DFT results

rhombohedral bismuth(III) telluride [R3̄m], Pdᵢ defect
functional: DD-RSH-CAM
remark: this charge state isn't settled
shortest Pd–Te bond length, q = +1: 2.84 Å

zinc-blende cadmium telluride [F4̄3m], Pdᵢ defect
functional: HSE06
shortest Pd–Te bond length, q = +1: 2.69 Å